First-principles data

Crystal	Symmetry	Case	Theory	Remark	Result
C2 Ge1 Si7	R3m, #160	-	SevenNet-0 (machine-learned potential)	-	elastic stiffness constant C44 39.94 GPa; Voigt-Reuss-Hill Poisson ratio ν_VRH 0.319; H_V (empirical estimate) 5.896 GPa; longitudinal sound speed in the polycrystalline material 6.888 km s⁻¹; transverse wave speed c_T in a polycrystalline solid 3.552 km s⁻¹; elastic Debye temperature θ_D 472.5 K
Cd4 Mg1 S1 Se4	P1, #1	-	HSE06	-	E_f -0.9 eV/atom
Al2 Ba1 Ge2	I4/mmm, #139	-	BEEF-vdW	doubtful: it relaxed to a cell whose proportions differ from the given one's by over 8%	average DOS within approximately ±0.2 eV of the Fermi level 0.217 states/eV per atom
C49 TiSi2	Cmcm	+2% biaxial strain in the (100) plane	PBEsol+DMFT	-	largest persistent d-electron local moment in the paramagnet 0.073 μ_B; largest instantaneous d-electron local moment 1.633 μ_B; quasiparticle mass renormalization 1.104